First-principles data

crystal; space group; system; theory; remark; result
cubic MnGa₄; Im-3m; P = 8 GPa; DFT-LDA; -; total magnetic moment per atom 0.00 Bohr magnetons per atom
tetragonal Ni₅PdCu₂; I4/mmm; -; HSE12s; -; calculated energy gap 0.00 eV
orthorhombic CdHg₂Se₂Te; Imm2; -; HSE06 hybrid DFT; -; calculated energy gap 0.26 eV
CaZn5O6; C222; -; DFT (PBEsol); -; electron band mass 0.22 m_0
Ba2AgAs; Fm-3m; -; DFT (PBEsol); doubtful; static ε_r 50.8
hexagonal V₄AlC₂P; P-6m2; -; optB88-vdW; -; average volume per atom 11.6 Å3/atom
trigonal K₂PbSe₂; P-3m1; -; r2SCAN+D3(BJ); -; calculated direct gap E_g,dir 2.015 eV
rhombohedral KRb₂TlCl₆; R-3; -; PET-OMat-S (machine-learned potential); -; "Voigt–Reuss–Hill shear modulus 2.67 GPa; E_VRH 7.53 GPa; ν (Hill average) 0.407; isotropic aggregate V_P 2.379 km/s; transverse sound velocity v_t of the polycrystalline aggregate 0.942 km/s; Debye temperature derived from elastic moduli 97.58 K"
AuAs3O8; C2/m; -; HSE12s; -; calculated energy gap 2.56 eV
monoclinic Bi₂Ge₂O₇; C2/m; -; B3PW91; -; calculated direct gap E_g,dir 3.522 eV
trigonal Ga₆P₄AsSb; P3m1; in the In₆P₄AsSb lattice; DFT (PBEsol); -; calculated energy gap 0.00 eV
PtPd2; Cmcm; -4.5% uniaxial strain along [001]; HSE06 hybrid DFT; -; calculated energy gap 0.00 eV